First-principles data

Crystal & Space group & Method & Band gap E$_g$ including spin-orbit coupling (r2SCAN) [eV] \\
\hline
Na$_3$Zn$_2$SbO$_6$ & C2/m & r2SCAN + spin-orbit coupling & 2.85 \\